Calculated properties

Within DFT-PBEsol, the polar Pca2₁ phase of ZrO₂ with 6.25 cat.% Ga and compensating vacancies on 1.56% of O sites ((111) layer strained biaxially by +1%, random alloy modelled by a single Zr₃₀Ga₂O₆₃ SQS, no domain walls, long axis as 1 and polarization direction as 3, fluorite taken as the nonpolar reference) (remark: not checked against measurements) is found to have an elastic constant C44 of 66 GPa, an elastic constant C55 of 55 GPa and an elastic constant C66 of 92 GPa.

Within DFT-HSE06, the polar Pca2₁ phase of Hf₀.₅Zr₀.₅O₂ with 3.12 cat.% Ca and compensating vacancies on 1.56% of O sites (σ = 0, Zr₁₆Hf₁₅CaO₆₃ SQS (one configuration), monodomain, direction 1 = longest axis, direction 3 = +P defined from the fluorite structure) (remark: not checked against measurements) is found to have an elastic constant C44 of 89 GPa, an elastic constant C55 of 79 GPa and an elastic constant C66 of 116 GPa.

polar orthorhombic (Pca21) HfO₂ with Sn on 12.5% of the cation sites (σ = 0, Hf₂₈Sn₄O₆₄ SQS (one configuration), monodomain, direction 1 = longest axis, direction 3 = +P defined from the fluorite structure) was studied in DFT-PBEsol (remark: not checked against measurements), where its elastic constant C44 equals 89 GPa, its elastic constant C55 equals 81 GPa and its elastic constant C66 equals 126 GPa.

Within DFT (LDA), polar o-ZrO₂ co-doped on the cation sublattice with In (3.12%) and Nb (3.12%) (σ = 0, Zr₃₀InNbO₆₄ SQS (one configuration), monodomain, direction 1 = longest axis, direction 3 = +P defined from the fluorite structure) (remark: not checked against measurements) is found to have an elastic constant C44 of 85 GPa, an elastic constant C55 of 91 GPa and an elastic constant C66 of 128 GPa.

Pca2₁ ZrO₂ with 6.25% Y on cation sites and 3.12% F on anion sites (σ = 0, Zr₃₀Y₂O₆₂F₂ SQS (one configuration), monodomain, direction 1 = longest axis, direction 3 = +P defined from the fluorite structure) was studied in DFT-r2SCAN (remark: not checked against measurements), where its elastic constant C44 equals 83 GPa, its elastic constant C55 equals 79 GPa and its elastic constant C66 equals 114 GPa.

the polar Pca2₁ phase of HfO₂ with 12.5 cat.% La and compensating vacancies on 3.12% of O sites (σ = 0, Hf₂₈La₄O₆₂ SQS (one configuration), monodomain, direction 1 = longest axis, direction 3 = +P defined from the fluorite structure) was studied in DFT-PBEsol (remark: not checked against measurements), where its elastic constant C44 equals 70 GPa, its elastic constant C55 equals 58 GPa and its elastic constant C66 equals 83 GPa.

Within DFT (LDA), polar orthorhombic ZrO₂ (space group Pca2₁) ((101)-oriented film, ε = 0% (biaxial), monodomain, x1 along the long cell axis, x3 along P referenced to fluorite) (remark: not checked against measurements) is found to have an elastic constant C44 of 87 GPa, an elastic constant C55 of 94 GPa and an elastic constant C66 of 131 GPa.

the polar Pca2₁ phase of Hf₀.₅Zr₀.₅O₂ with 3.12 cat.% Be and compensating vacancies on 1.56% of O sites ((001) layer strained biaxially by 0%, random alloy modelled by a single Zr₁₆Hf₁₅BeO₆₃ SQS, no domain walls, long axis as 1 and polarization direction as 3, fluorite taken as the nonpolar reference) was studied in DFT-r2SCAN (remark: not checked against measurements), where its elastic constant C44 equals 85 GPa, its elastic constant C55 equals 76 GPa and its elastic constant C66 equals 113 GPa.

Within r2SCAN+rVV10, HfO₂ (polar orthorhombic, Pca2_1) with Ce on 6.25% of cation sites, dopants filling adjacent cation planes in turn, the planes perpendicular to the orthorhombic c axis of the polar phase (fully relaxed Hf₃₀Ce₂O₆₄ supercell, single-domain, x_1 along the long axis and x_3 along P, with P referenced to fluorite) (remark: not checked against measurements) is found to have an elastic constant C44 of 96 GPa, an elastic constant C55 of 93 GPa and an elastic constant C66 of 134 GPa.

the polar Pca2₁ phase of ZrO₂ with 6.25 cat.% Gd and compensating vacancies on 1.56% of O sites ((111) layer strained biaxially by -1%, random alloy modelled by a single Zr₃₀Gd₂O₆₃ SQS, no domain walls, long axis as 1 and polarization direction as 3, fluorite taken as the nonpolar reference) was studied in r2SCAN+rVV10 (remark: not checked against measurements), where its elastic constant C44 equals 74 GPa, its elastic constant C55 equals 79 GPa and its elastic constant C66 equals 114 GPa.

polar orthorhombic (Pca21) ZrO2 with In on 6.25% of the cation sites and Nb on 6.25% of the cation sites (stress-free, one quasi-random Zr28In2Nb2O64 cell, single domain, axis 1 the long one and 3 along the polarization as counted from fluorite) was studied in DFT (LDA) (remark: not checked against measurements), where its elastic constant C44 equals 84 GPa, its elastic constant C55 equals 88 GPa and its elastic constant C66 equals 125 GPa.

Within DFT (LDA), the polar Pca2₁ phase of HfO₂ with 6.25 cat.% Pb and compensating vacancies on 3.12% of O sites (σ = 0, Hf₃₀Pb₂O₆₂ SQS (one configuration), monodomain, direction 1 = longest axis, direction 3 = +P defined from the fluorite structure) (remark: not checked against measurements) is found to have an elastic constant C44 of 89 GPa, an elastic constant C55 of 91 GPa and an elastic constant C66 of 117 GPa.

La,Y-codoped polar orthorhombic (Pca2_1) Hf₀.₅Zr₀.₅O₂ with La on 3.12% and Y on 3.12% of the cation sites and compensating vacancies on 1.56% of the O sites (σ = 0, Hf₁₅Zr₁₅LaYO₆₃ SQS (one configuration), monodomain, direction 1 = longest axis, direction 3 = +P defined from the fluorite structure) was studied in DFT-r2SCAN (remark: not checked against measurements), where its elastic constant C44 equals 86 GPa, its elastic constant C55 equals 80 GPa and its elastic constant C66 equals 114 GPa.

Within DFT-r2SCAN, polar orthorhombic (Pca21) HfO2 with In on 6.25% of the cation sites and compensating vacancies on 1.56% of the O sites ((111) film at 0% biaxial strain, one quasi-random Hf30In2O63 cell, single domain, axis 1 the long one and 3 along the polarization as counted from fluorite) (remark: not checked against measurements) is found to have an elastic constant C44 of 90 GPa, an elastic constant C55 of 84 GPa and an elastic constant C66 of 120 GPa.

polar orthorhombic (Pca21) ZrO2 with Al on 6.25% of the cation sites, Ga on 6.25% of the cation sites and compensating vacancies on 3.12% of the O sites (stress-free, one quasi-random Zr28Al2Ga2O62 cell, single domain, axis 1 the long one and 3 along the polarization as counted from fluorite) was studied in DFT (LDA) (remark: not checked against measurements; the polar phase is strongly distorted), where its elastic constant C44 equals 60 GPa, its elastic constant C55 equals 46 GPa and its elastic constant C66 equals 60 GPa.

Within DFT-HSE06, the polar Pca2₁ phase of HfO₂ with 9.38 cat.% Ni and compensating vacancies on 4.69% of O sites (σ = 0, Hf₂₉Ni₃O₆₁ SQS (one configuration), monodomain, direction 1 = longest axis, direction 3 = +P defined from the fluorite structure) (remark: not checked against measurements) is found to have an elastic constant C44 of 69 GPa, an elastic constant C55 of 70 GPa and an elastic constant C66 of 88 GPa.